Simulation summary

formula  space group  system  method  remark  result
Fe2CoPt3Ni2  Pmmm  Mn substitutional on Fe (MnFe), 1 in 8  DFT (PBEsol)  -  energy of substitution -0.2 eV
Y2RuF2  I4/mmm  (100) facet, 3.5 Å film  r2SCAN meta-GGA  doubtful: it includes the strain energy of another functional's geometry  surface energy σ 1.2 J m⁻²
Hf2PtGa2  C2/m  -  DFT (PBEsol)  -  Debye temperature from elastic constants 273.7 K
Y6CoCu5  Immm  (001) facet, 21.6 Å film  DFT (PBEsol)  -  vacuum work function 3.2 eV
RbLiGeF6  P312  -  DFT (PBEsol)  -  frequency of the lowest Γ-point optical mode (negative values denote imaginary frequencies) 64.44 cm⁻¹
TaNb11  -  (001) slab, about 15 Å thick  HSE06 hybrid DFT  -  vacuum work function 3.5 eV
PdNiGe  P31m  Ga substitutional on Ge (GaGe) (next to 6 Ni and 3 Pd), 1 in 9  DFT (PBEsol)  -  energy of substitution 0.3 eV
Ag7Al  Fm-3m  neutral Al self-interstitial (Al_i), 32-atom cell, Al-rich  DFT (PBEsol)  -  energy of formation 1.8 eV
Au2HgSiSTe2Se  Cm  -  r2SCAN meta-GGA  -  V/N 28 Å³/atom
RaCd2P2  I4/mmm  (100) facet, 8.5 Å film  mTASK  -  theoretical min. direct gap 1.362 eV
In2Ga4P3As3  P1  -  r2SCAN meta-GGA  -  V/N 23 Å³/atom
CaUO4  R-3m  -  r2SCAN meta-GGA  -  static ε_r 18
AuCu5Sn6  P-31m  (11-20) facet, 7.2 Å film  HISS  -  electronic density of states near the Fermi level (within about 0.2 eV) 0.408 states/eV per atom
wolframite-type MgWO4  P2/c  As substituting for O (next to 1 W), 1 in 16  HSE06 hybrid DFT  doubtful: differences from other cells or methods may come from unequal k-meshes, smearings or other settings  maximum site-projected spin moment 0.398 Bohr magnetons
Cs2PbTe2  C2/c  Ag substitutional on Pb (AgPb), 1 in 6  AM05  -  net spin magnetic moment per cell 0.982 Bohr magnetons; maximum site-projected spin moment 0.050 Bohr magnetons
La3Ni2N3P2  I4/mmm  neutral N vacancy (next to 6 La), 50-atom cell  PBEsol+DMFT  -  long-time d-shell moment in the paramagnet (maximum over sites) 0.019 Bohr magnetons; maximum equal-time d-shell moment 0.757 Bohr magnetons